Formula, Method, Interface energy [J/m²]
Na/c-BN(110) Schottky contact, r2SCAN, 2.82
VGe2/Si(001) Schottky contact, r2SCAN, 1.09
V3B2/GaSb(001) Schottky contact, r2SCAN, 1.89
HfAl3/InGaP2(001) Schottky contact, r2SCAN, 0.72
Nb2AlC/AlN(0001) Schottky contact, r2SCAN, 1.23
ScNi2Ga/Si(110) Schottky contact, r2SCAN, -0.07
VPt2 on Ge(110), r2SCAN, 0.46
MoNi3/3C-SiC(001) Schottky contact, r2SCAN, 1.01
PdGa on InGaAs2(001), r2SCAN, 1.06
PtSi/InAlAs2(001) Schottky contact, r2SCAN, 0.70
Co2P/β-Ga2O3(100) Schottky contact, r2SCAN, 1.60
CoGa3/GaN(000-1) Schottky contact, r2SCAN, 1.22
NiAs/SiGe(110) Schottky contact, r2SCAN, 0.71
ScP/GaN(000-1) Schottky contact, r2SCAN, 0.84
NbCrN/ZnO(0001) Schottky contact, r2SCAN, -2.92
TiTe/Si(111) Schottky contact, r2SCAN, 0.46
La on InGaP2(001), r2SCAN, -4.22
HfNi2Si2/GaP(001) Schottky contact, r2SCAN, 0.96
Pd5B2/InGaP2(001) Schottky contact, r2SCAN, 0.49
Nb/ZnTe(001) Schottky contact, r2SCAN, 0.61
Hf2Au/BP(001) Schottky contact, r2SCAN, 0.80
ReO3/3C-SiC(001) Schottky contact, r2SCAN, -2.03
YRh2 on ZnO(0001), r2SCAN, -3.01
GdB2 on 4H-SiC(0001), r2SCAN, 1.49